Formula & Case & Method & Remark & ⁸⁹Y HFC principal value (smallest in magnitude) [MHz] & ⁸⁹Y principal hyperfine coupling constant (intermediate in magnitude) [MHz] & ⁸⁹Y principal hyperfine coupling constant (largest in magnitude) [MHz] \\
\hline
C-type Y$_2$O$_3$ & $\mathrm{Hf_{Y}}$ center, charge 0, spin 1/2, on the Y site with 6 O at a mean 2.28 Å, about C1 symmetry, nucleus: Y with 6 O at 2.27 to 2.36 Å, 3.82 Å from the atom with the most spin & HSE06 & hardly checked against measurements for such a metal; the orbital term is left out, and may be large; the isotropic part lacks core polarization & -27.6 & -27.6 & -31.7 \\